Computed values

InLu2Ge [No. 38] by SevenNet-0 (machine-learned potential) -> lowest optical phonon frequency at Γ (imaginary shown as negative) 43.90 1/cm
Sn2Cd2P3Sb [No. 5], biaxial ε∥ = +1.5%, (010) plane by mBJ -> theoretical Eg (direct) 0.714 eV
Mo2S3Se [P3m1] by r²SCAN+D3(BJ) -> average volume per atom 18.5 Å³ per atom
Ni3MnS4 [No. 215], biaxial ε∥ = -0.75%, (110) plane by PBEsol+DMFT -> highest long-lived on-site d-electron moment in the paramagnetic (PM) phase 0.117 Bohr magnetons, largest instantaneous d-shell magnetic moment 1.985 Bohr magnetons, quasiparticle mass renormalization 1.342
Gd5ScTeO12 [P1] by HISS -> maximum atom-resolved spin moment 6.918 Bohr magnetons, energy of mixing ΔE_mix (reference states: Gd6TeO12 and Sc6TeO12, both in space group R-3) 13.11 meV/atom
GdCuO2 [P63/mmc], -2% biaxial strain in the (0001) plane by DD-r²SCANH -> maximum atom-resolved spin moment 6.940 Bohr magnetons
Rb2CP2 [No. 12] by DFT-HSE06 -> theoretical Eg (direct) 2.441 eV
WTi2 [No. 12] by SevenNet-l3i5 (machine-learned potential) -> formation energy per atom -0.13 eV per atom
B4N3P [No. 6] by PBEsol on HSE06 bands + spin-orbit coupling -> isotropically averaged hole mobility (T = 300 K) 628.6 cm²/Vs
AlScZn3S6 [No. 160] by rVV10 (remark: doubtful: the gap is so narrow that the bands may be inverted) -> average electron effective mass 0.75 m0
alpha-NaFeO2-type HfSrN2, biaxial ε∥ = +2%, (0001) plane by DFT (LDA) -> average volume per atom 14.1 Å³ per atom
BiSO [No. 139] by DFT-PBEsol (remark: doubtful: the gap is so narrow that the bands may be inverted) -> average electron effective mass 0.32 m0
ZrTaAs2 [P-6m2] by DFT-PBEsol -> average volume per atom 18.7 Å³ per atom
LaAcNa2Se4 [No. 10] by DFT-r2SCAN -> static dielectric constant 13.8
ScZr4 [I4/m] by PET-OMAD-S (machine-learned potential) -> bulk modulus 74 GPa
CdAgI3 [No. 12] by rVV10 -> formation energy per atom -0.71 eV per atom
NiTa [No. 129] by SCAN -> formation energy per atom -0.23 eV per atom
chalcopyrite CuBSe2 by DFT-PBEsol (remark: without LO-TO splitting) -> maximum zone-center phonon frequency (no LO-TO splitting) 584 1/cm
CaAgGa3 [I-4m2] by DFT-PBEsol -> bulk modulus 67 GPa
GeIn4STe6 [No. 164] by r²SCAN+rVV10 (remark: without LO-TO splitting) -> maximum zone-center phonon frequency (no LO-TO splitting) 201 1/cm
PtSnS2SeTe [No. 8] by HSE06+D3(BJ) -> energy of mixing ΔE_mix (reference states: Pt2S2SeTe and Sn2S2SeTe, both in space group Cm) -30.60 meV/atom
GePTe3 [No. 148] by HSE06+D3(BJ) -> formation energy per atom 0.10 eV per atom
TaZrTiSe6 [No. 156], biaxially strained by +1.5% in the (0001) plane, cell otherwise fixed by r²SCAN-L -> DOS within ~0.2 eV of EF 0.405 states/eV per atom
GaW4GeC2 [No. 187] by DFT-PBEsol -> stiffness matrix element C33 358.8 GPa, stiffness matrix element C44 129.5 GPa, Hill-averaged Poisson ratio 0.316, aggregate compressional wave velocity VP 5.124 km s⁻¹, vt (polycrystal) 2.657 km s⁻¹, Debye temperature from elastic constants 375.4 K
FeRhTa [No. 194] by DFT-HSE06 -> bulk modulus 277 GPa
Mo3Nb [No. 123] by DFT-r2SCAN -> formation energy per atom -0.09 eV per atom
Al6Cu2RhPt3 [No. 107], biaxially strained by +2% in the (001) plane, cell otherwise fixed by DFT-PBEsol -> theoretical band gap 0.00 eV
CdP2 [No. 33] by DFT-r2SCAN -> Voigt–Reuss–Hill shear modulus 30.47 GPa, Hill Young's modulus EH 78.70 GPa, Hill-averaged Poisson ratio 0.291, aggregate compressional wave velocity VP 5.003 km s⁻¹, vt (polycrystal) 2.715 km s⁻¹
SnZnCs2 [No. 63] by DFT-PBEsol -> average volume per atom 41.7 Å³ per atom
cubic SnRuMn2 [No. 216] by DFT-r2SCAN (remark: without LO-TO splitting) -> maximum zone-center phonon frequency (no LO-TO splitting) 237 1/cm
In2Al2AsBi3 [No. 156] by DFT-PBEsol -> formation energy per atom 0.03 eV per atom
Nb2TaZrN4 [No. 25] by vdW-DF3-opt1 (remark: doubtful: it includes the strain energy of another functional's geometry) -> formation energy per atom -1.53 eV per atom